formula, space group, case, theory, theoretical max. energy gap near EF [eV], theoretical HOMO-LUMO gap [eV], measured
tetragonal MnSe (manganese monoselenide), "I-4m2, #119", "Fe_Mn center, 1/16 substitution", r2SCAN+rVV10, 0.817, 0.804, "undoped MnSe (NaCl type, Fm-3m): band gap = 2.5 eV"
AgAlTe2, I-42d, "Li substituting for Ag, 1 in 8", DFT-HSE06, 2.231, 2.231, "undoped AgAlTe2 (chalcopyrite, I-42d): band gap = 2.27 eV (300 K)"